Computed values

HSE06+D3(BJ) run on Ta2PdS6 in C2/m, #12, Br at the S position (site 2 of 3), sublattice concentration 1/18 finished: DOS within ~0.4 eV of EF = 0.114 states/eV per atom
GGA-PBEsol run on (001) Cr4Fe surface in C2/m, #12, 9.5-Å-thick slab finished: specific surface energy = 3.62 J m-2